With r²SCAN, we obtain for Bi substituting for Nb (site 1 of 2) in HfNbN2 (P-6m2) (1 in 12) a DOS near E_F (about ±0.4 eV) of 0.285 states/eV per atom.

Calculations on the tetragonal ZrNi5Al4 (110) surface (P4/mmm, no. 123) (film thickness 8.2 Å) with r²SCAN yield a work function Φ of 4.42 eV.

Calculations on a thin (11-20)-oriented layer of Rb2YScS4 (thickness ≈ 8 Å, Cs substituted for the outermost Rb) with MS0 yield an electron affinity of 1.70 eV.

With HSE12, we obtain for a neutral Pt vacancy in Ca2Pt2Ge (Fdd2) (30-atom cell) a DOS near E_F (about ±0.4 eV) of 0.272 states/eV per atom.